Simulation summary

When cubic LaCuO3 is calculated with HSE, the net magnetization is 0.00 μB/atom.